Computed values

When PtTi$_3$P$_2$ in Pmma, no. 51 is calculated with r2SCAN+rVV10, the enthalpy of formation is -1.2 eV per atom.
When the (100) AuKSe$_2$ surface in P4/mbm, no. 127 is calculated with r2SCAN+rVV10, the surface formation energy is 0.3 J/m2.